DFT results

crystal  method  remark  Si-H distance in the transition state (breaking bond) [Å]  magnitude of the transition state's imaginary frequency (rigid slab) [cm-1]  net Bader charge on the adsorbate in the transition state [e]  zero-point correction to the forward barrier [eV]
the reaction SiH2N(C(CH3)(NCH3))(CH3)* → SiHN(C(CH3)(NCH3))(CH3)* + H* on Ni/Si-terminated NiSi(111)  rev-vdW-DF2  the barrier may be too low, as DFT didn't follow the whole path  2.15  449  -0.33  -0.06
formation of cyclo[CH(SiH2)CHCHCHCH]* and H* from cyclo[CH(SiH3)CHCHCHCH]* on the CoSi(100) facet with Co/Si termination  rev-vdW-DF2  the barrier may be too low, as DFT didn't follow the whole path; it probably has a faster way to split  2.35  396  -0.25  -0.06